bilayer of MoSiGeN4 (N-Si-N-Mo-N-Ge-N from the bottom) on MoSi2N4 in AbBcBbA AbBcBbA stacking, sites lettered from the bottom, anions in capitals, strained to a common lattice by rev-vdW-DF2 (remark: not checked against measurements) -> energy relative to AbBcBbA BcCaCcB stacking 59.64 meV per unit cell, interlayer spacing between the facing atomic planes 3.492 Å, electrostatic potential step (vacuum above minus below) -573.0 mV